{"compound": "hcp zinc", "method": "r²SCAN", "average vacancy-set energy [eV]": 0.30}